RPBE-D3//r2SCAN+rVV10 predicts that HCl on clean Ge(100)-p(2×2) with buckled dimers (molecular adsorbate, areal density 0.78 nm⁻²) (remark: the same calculation in r2SCAN+rVV10 missed its lab check; at best metastable, as a reacted form is lower in r2SCAN+rVV10) has an adsorption energy, defined as E(adsorbate/surface) − E(surface) − E(free adsorbate) of -0.25 eV.

PBEsol gives V3Si in the amorphous state (quenched from the melt) (remark: a learned potential made the glass) a separation of the closest pair of Si atoms of 2.24 Å, a minimum Si–V interatomic distance of 2.27 Å and a separation of the closest pair of V atoms of 2.24 Å.

r2SCAN predicts that N on Ga's site in wurtzite GaN in P63mc (charge +1, C3v symmetry, local vibrational mode: the highest of 5, 2-fold degenerate) (remark: may lie within the host's longitudinal optical band) has a mode kinetic energy fraction on the defect N of 0.44, a fractional contribution to the kinetic energy of the mode from one nitrogen atom located 1.48 Å from the defect nitrogen of 0.11, a fractional contribution to the kinetic energy of the mode from one nitrogen atom located 1.49 Å from the defect nitrogen of 0.11, a fractional contribution to the kinetic energy of the mode from one nitrogen atom located 1.51 Å from the defect nitrogen of 0.09 and a fractional contribution to the mode kinetic energy from a N atom in the neighbourhood of the defect of 0.06.

CCSD(T)//ωB97X-D3(BJ) predicts that dissociative ionization of gas-phase YCl2I by electron impact to give YCl2⁺ + I + 2e⁻ (remark: not checked against measurements) has a thermodynamic threshold energy at 0 K of 10.46 eV.